α-Al2O3, Al monovacancy, spin-polarized, total moment 2 μB at charge state +1 and 3 μB at charge state 0, not the lowest-energy structure but a metastable one at charge state +1 by HISS (remark: may be a broken-symmetry spin state; the spin is unsure) -> mass-weighted lattice relaxation ΔQ between the +1 and 0 charge states 1.65 amu^½ Å, maximum ionic displacement between the +1 and 0 charge states 0.19 Å
step Si3H8* + Cl* → SiH3SiH2SiH2* + HCl* on the Ru/Si-terminated (110) facet of RuSi in the CsCl structure by RPBE//rev-vdW-DF2 (remark: an adsorbate has partly split) -> transition-state energy relative to the separately adsorbed reactants 1.16 eV
a-InGaZnO4 obtained at a quenching rate of 270 K ps⁻¹, O atom (bonded to 3 Ga; 2.77 Å from the defect) at an O vacancy holding one H (charge +1; as H on metal; the missing O was bonded to 1 In, 1 Ga and 2 Zn; nearest metals Ga at 1.9 Å, Zn at 2.4 Å, Zn at 2.5 Å, In at 2.8 Å and Ga at 3.3 Å) by HSE06 on r2SCAN geometries (remark: such values missed their lab check; a learned potential made the glass) -> electric quadrupole coupling constant C_Q of the O-17 nucleus 5.21 MHz
AlN(10-10), with one NH2 on each top Al and one H on each top N, band of the twist of NH2 bonded to Al and Hf (mixed with the wag of NH2 bonded to Al and Hf; one mode per cell) at the reacting site after the step N-H* + Hf(NMe2)4 → N-Hf(NMe2)3* + HNMe2, 0.9 nm² cell by GGA-PBEsol (remark: the product may have lower forms) -> ω_harm 868 1/cm
[TiF6]3− in water, spin-1/2 octahedral complex by ωB97M-V/SMD//B3LYP-D4 with 12 explicit outer waters -> sum of IAO charges on the outer-shell water molecules -0.69 e
interface model of monoclinic HfO2(001) on a-SiO2, O atom (bonded to 1 Si at 1.67 Å and 2 Hf at 2.10 to 2.11 Å; 2.3 Å from the defect's centre; 0.3 Å into the monoclinic HfO2 from the interface) at an O vacancy (charge +1; spin moment 1 μB; 2.6 Å into the monoclinic HfO2 from the interface) in a stack by HSE (remark: one small model of the interface) -> ground-state intrinsic atomic orbital (IAO) charge on the oxygen atom -0.83 e
gas-phase addition pathway from MoO2Br2 + Si2H6 to MoO(SiH3O)(SiH3)Br2 by transition-state theory with Eckart tunneling on PBE0-D3(BJ)//ωB97X-D3(BJ) (remark: not checked against measurements; may be far slower at low pressure) -> log10 of the high-pressure-limit rate constant (cm³ molecule⁻¹ s⁻¹) at 100 °C -33.3, log10 of the high-pressure-limit rate constant (cm³ molecule⁻¹ s⁻¹) at 200 °C -29.4, log10 of the high-pressure-limit rate constant (cm³ molecule⁻¹ s⁻¹) at 300 °C -26.9, log10 of the high-pressure-limit rate constant (cm³ molecule⁻¹ s⁻¹) at 400 °C -25.1
ZrN/Al0.67Sc0.33N/ZrN stack in short circuit ((0001)-oriented wurtzite film, Zr-terminated (111) electrodes), ferroelectric: 8 cation layers, single domain, ordering: zigzag minority-cation chains, electrodes: rock-salt ZrN strained to the ferroelectric, interfaces: abrupt by RPBE on r2SCAN+rVV10 geometries (remark: the same calculation in HSE06 missed its lab check; a band edge may be pinned at the Fermi level) -> n-type SBH (polarization away from the interface) 0.70 eV, electron Schottky barrier height with polarization pointing toward the interface 0.29 eV, φ_Bp at the interface where P points from the electrode into the film 2.16 eV, E_F − E_V at the interface that the polarisation points towards 2.57 eV